We ran PBEsol on a neutral vacancy on the carbon sublattice (site 3 of 3) in Ti3C2O (space group #12) (36-atom supercell) and found that its density of states N(E) averaged over approximately EF ± 0.4 eV is 0.379 states/eV per atom. We ran GAM on indium gallium selenide (In3GaSe4) (space group #221) and found that its density of states N(E) averaged over approximately EF ± 0.4 eV is 0.484 states/eV per atom and its highest phonon frequency at q = 0 for the cell used in the calculation is 108.0 cm⁻¹. We ran rVV10 on a neutral native selenium interstitial in Ta2W2S3Se5 (space group #6) (24-atom supercell) (remark: doubtful: the cells may differ in a second way, such as a distortion that only some of them made, so their differences needn't come from the stated change) and found that its density of states N(E) averaged over approximately EF ± 0.4 eV is 0.351 states/eV per atom. We ran revTPSS on Mg5In intermetallic (space group #38) and found that its computed energy band gap is 0.0 eV.